When HgZn3S4 (Cm) is calculated with DFT (PBE), the calculated E$_{gap}$ is 1.2 eV.